[r2SCAN] Ru [P63/mmc], Cu-F pair (Cu on Ru's site and F off-centre on a vacant Ru site), 96-site supercell, 3.19 Å apart, on lattice sites 2.65 Å apart, sharing no host neighbours, F beside 3 Ru: relaxation volume change ΔV_rel on pairing = -0.1 Å3, max. displacement of a matrix atom = 0.06 Å, Bader charge on Cu = 0.05 e, minimum Cu-Ru distance = 2.64 Å, displacement of Cu from the ideal lattice site = 0.03 Å, Bader charge on F = -0.68 e
[r2SCAN] Mo [Im-3m], Ta-N pair (Ta on Mo's site and interstitial N), 108-site supercell, 1.96 Å apart, sharing 4 host neighbours, N beside 5 Mo: relaxation volume change ΔV_rel on pairing = 0.3 Å3, max. displacement of a matrix atom = 0.36 Å, Bader charge on Ta = 0.80 e, minimum Ta-Mo distance = 2.64 Å, displacement of Ta from the ideal lattice site = 0.35 Å, Bader charge on N = -1.55 e